Computed values

Experimentally, Si3N4 (Fd-3m) has a band gap of 4.8 eV (c (cubic)). Calculations on gamma-Si3N4 (space group Fd-3m) with PBE+D3(BJ) yield a theoretical band gap of 3.42 eV.

With HSEsol, we obtain for monoclinic ReMoO6 (space group P21/m, #11) a theoretical band gap of 0.00 eV.

Calculations on NbTi3Si2Ge2 (space group Pm) (-1.5% biaxial strain in the (001) plane) with r2SCAN+D3(BJ) yield a theoretical band gap of 0.00 eV.

Calculations on monoclinic GeSSe (space group C2, #5) with r2SCAN0 yield a theoretical band gap of 3.50 eV.

Calculations on Pb2HfSnO6 (space group P4/mmm) with DFT-HSE06 yield a theoretical band gap of 3.56 eV.

With revPBE, we obtain for hexagonal tantalum(IV) carbide (space group P63/mmc, #194) a theoretical band gap of 0.00 eV.

Calculations on In3AlO6 (space group R3) (+2.4% biaxial strain in the (10-10) plane, other dimensions held) with PBE0@PBE yield a theoretical band gap of 3.42 eV.

With HSE06@PBE, we obtain for rhombohedral NaLiBi2O6 (space group R32, #155) a theoretical band gap of 1.45 eV.

Measurements on CaTiO3 (Pnma) find a band gap of 3.4 eV (ceramic, approximate). Calculations on cubic calcium titanium trioxide with DFT-PBE yield a theoretical band gap of 1.94 eV.

Calculations on tetragonal Rb3NbSe4 (space group I-42m, #121) (under 1.5 GPa) with HSE06@PBE yield a theoretical band gap of 3.10 eV.

With r2SCAN+rVV10, we obtain for hexagonal WReS2Te2 (space group P-6m2, #187) (under 1 GPa) a theoretical band gap of 0.00 eV.

Measurements on AlN (phase not stated) find a band gap of 6.0 eV (gate dielectric). With PBE0+D3(BJ), we obtain for rock salt aluminium nitride a theoretical band gap of 6.80 eV.